Simulation summary

When the Se(As) defect (site 1 of 2) in Ga4As3Sb [Pmm2] (1 in 12) is calculated with LDA (remark: doubtful: it includes the strain energy of another functional's geometry), the substitutional energy is 0.29 eV.